First-principles data

When an S atom (bonded to H and C, and to Si of the surface) of intact adsorbed EtSH on bare β-Si3N4(0001) (coverage 0.67 per nm²) is calculated with PBEsol ΔSCF on r2SCAN+rVV10 geometries (remark: its lab check passed, but had no case like this; the surface is metastable, as it has a lower form; at best metastable, as a reacted form is lower), the binding energy Eb of the sulfur 2p3/2 level with respect to the vacuum level of the surface without adsorbates (calibrated to one measured line) is 170.23 eV.

When C on Si's site next to Ge on Si's site in α-quartz SiO2 (space group P3221) (charge +1, spin 1/2, about C1 symmetry, nucleus: Si with 4 O at 1.61 to 1.62 Å, 4.17 Å from the atom with the most spin) is calculated with PBEsol on HSE06 geometries, the Voronoi spin population of the atom is 0.000 electrons.

When the Si vacancy at the Lomer edge dislocation in Si (space group Fd-3m) (Burgers vector 1/2⟨110⟩, line along ⟨110⟩, glide plane (001), core structure: 5/7 ring, one defect per 15.4 Å of line) is calculated with dielectric-dependent r2SCAN hybrid on r2SCAN geometries (remark: the same calculation in r2SCAN missed its lab check; the crystal between the cell's cores is strongly sheared), the defect–dislocation interaction energy at defect charge q = 0, with attraction counted as positive is 2.15 eV.

When layer-ordered wurtzite ZnO with Mg on 50% of cation sites, filling one basal plane after the next adjacent one (stress-free, Zn24Mg24O48 cell) is calculated with r2SCAN+rVV10, the effective coordination of Mg atoms is 4.0, the mean bond distance of Mg to its bonded neighbours is 1.964 Å, the effective coordination of Zn atoms is 4.0, the mean bond distance of Zn to its bonded neighbours is 1.973 Å, the effective coordination of O atoms is 4.0 and the mean bond distance of O to its bonded neighbours is 1.969 Å.

When the reaction Ga(CH3CN)* + CH3CN(g) → Ga(CH3CN)2* at a top Ga atom (originally bonded to 3 F and 2 O) on fluorinated β-Ga2O3(010), with 11.6 F per nm² (1.37 nm² cell) is calculated with ωB97M-V//r2SCAN+rVV10 (remark: not checked against measurements; a state may be metastable; the surface is metastable, as it has a lower form), the reaction energy of ligand uptake is -0.30 eV.

When H2O_ads + O_ads → 2 OH_ads over NiSi2(111) with Si termination is calculated with harmonic transition-state theory on optB88-vdW//rev-vdW-DF2 (remark: the same calculation in rev-vdW-DF2 missed its lab check on barriers), the base-10 logarithm of the per-site forward rate constant in s⁻¹ at 200 °C and unit coverages is 12.2, the base-10 logarithm of the per-site forward rate constant in s⁻¹ at 300 °C and unit coverages is 12.2, the base-10 logarithm of the per-site forward rate constant in s⁻¹ at 400 °C and unit coverages is 12.3 and the base-10 logarithm of the per-site reverse rate constant in s⁻¹ at 300 °C and unit coverages is -4.6.

We ran LAK on r2SCAN geometries on the monoclinic β polymorph of Ga2O3 (C2/m) with Ga-site Ge doping (site fraction 4.17%, dopant density 1.6×10²¹/cm³) (periodic array of neutral dopants, site beside 4 O, at the undoped r2SCAN lattice, site symmetry m, no spin-orbit coupling) (remark: not checked against measurements; another form is close in energy, and other methods may prefer it) and found that its band velocity renormalization v/v_undoped at the Fermi surface (corrected for Brillouin-zone folding) is 1, its spectral weight retained by the unfolded band at EF is 94 %, its proportion of the band's wavefunction weight on Ge sites at E = EF is 5.9 % and its host band weight on the substitution site before doping (at the Fermi surface) is 2.1 %.

We ran harmonic transition-state theory on RPBE//rev-vdW-DF2 on the reaction Ru(acac)* + O* → Ru(CH3C(O)CHC(CH2)O)* + OH* on Ru(0001) (acac: acetylacetonate) and found that its base-10 logarithm of the per-site forward rate constant in s⁻¹ at 200 °C and unit coverages is -2.4, its base-10 logarithm of the per-site forward rate constant in s⁻¹ at 300 °C and unit coverages is 0.1, its base-10 logarithm of the per-site forward rate constant in s⁻¹ at 400 °C and unit coverages is 1.9 and its base-10 logarithm of the per-site reverse rate constant in s⁻¹ at 300 °C and unit coverages is 7.3.

When the second intermediate in the aqueous cleavage of the Ge-Ge bond of Ge(GeH3)(OH)2-GeH3 (a cluster model of germanium) by HF with acetic acid (3 further explicit waters, etchant at 1 mol/L, its parts already together, associative path; at this point: with the bond broken and a new group on the center) is calculated with B3LYP-D4/C-PCM, the germanium–germanium separation along the bond to the leaving group is 4.078 Å, the new-bond length d(Ge–F) is 1.782 Å and the angle between the newly bound group and the leaving group at the reaction center is 150 °.

When As on Si's site at the Si core of the basal 30° Shockley partial in SiC (space group P63mc) (4H polytype, Burgers vector 1/3⟨1-100⟩, line along ⟨11-20⟩, glide plane (0001), core structure: glide set, with its core atoms paired along the line, one defect per 12.3 Å of line) is calculated with dielectric-dependent r2SCAN hybrid on r2SCAN geometries (remark: the same calculation in r2SCAN missed its lab check in Si), the defect–dislocation interaction energy at defect charge q = +1, with attraction counted as positive is 0.82 eV.

When an ordered monolayer of the thiol C12H23F3S (R-SH → RS* + ½ H2, R = 12,12,12-trifluorododecyl) on bare Cu(111) (3.04 molecules per nm², 1 per cell) is calculated with BEEF-vdW on rev-vdW-DF2 geometries (remark: this kind of calculation missed its lab check; without the metal adatoms that real thiolates bind; such changes were mostly too negative), the coating-induced work function change is -0.13 eV.

We ran dielectric-dependent range-separated hybrid r2SCAN on the inner-site Ti_S defect in an isolated TiS3 monolayer (remark: a shallow level, mostly set by the cell's size; depends on the cell's size; the same atoms are lower as another defect; such values missed their lab check) and found that its (+/0) CTL above the VBM is 0.91 eV, its (+/0) CTL below the CBM is 0.60 eV and its (+1/0) transition level referenced to vacuum is -5.12 eV.